According to HSE06 on r2SCAN geometries, an In atom (bonded to 5 O; to 6 O without the defect; 2.52 Å from the defect) at an O vacancy (charge +2; the missing O was bonded to 2 In, 1 Ga and 1 Zn; nearest metals Zn at 2.2 Å, In at 2.5 Å, In at 2.6 Å, Ga at 3.0 Å and Ga at 3.3 Å) in a-InGaZnO4 at a low density of 5.53 g/cm³ (remark: such values missed their lab check, which had only other elements; a learned potential made the glass; includes a lasting rearrangement of the glass) has a quadrupole coupling constant C_Q of ¹¹⁵In of 197 MHz. At the HSE level, a Ti-on-Hf substitution in monoclinic hafnium dioxide (P21/c, monoclinic) (remark: this charge state isn't settled) shows a shortest Ti–O separation, defect charge +2 of 1.89 angstrom, an off-center displacement of Ti (charge state +2) of 0.24 angstrom, a shortest Ti–O separation, defect charge 0 of 1.87 angstrom, an off-center displacement of Ti (charge state 0) of 0.10 angstrom, a shortest Ti–O separation, defect charge -1 of 2.01 angstrom and an off-center displacement of Ti (charge state -1) of 0.05 angstrom. According to PBEsol on HSE06 geometries, a C-on-Si substitution in alpha-quartz silicon dioxide (P3221, trigonal) (charge +1, spin 1/2, about C1 symmetry, nucleus: O with 1 Si at 1.66 Å, with the most spin) has an a_iso(¹⁷O) of -21.6 MHz, a uniaxial hyperfine constant b of the oxygen-17 nucleus (A∥ = a + 2b) of -119 MHz, a ¹⁷O quadrupole coupling constant of -13.8 MHz and a Voronoi spin population of the atom of 0.829 electrons. According to HSE, a complex of substitutional C and Co in an interstitial position in diamond cubic elemental silicon (charge 0, spin 1/2, about C2v symmetry, nucleus: Si with 4 Si at 2.33 to 2.40 Å and 1 Co at 2.34 Å, 2.34 Å from the atom with the most spin, mean of 2 alike) (remark: the isotropic part lacks core polarization) has a weakest principal silicon-29 hyperfine coupling of -1.65 MHz, a median-magnitude eigenvalue of A(²⁹Si) of -2.91 MHz and a ²⁹Si principal hyperfine coupling constant of largest magnitude of -13.0 MHz.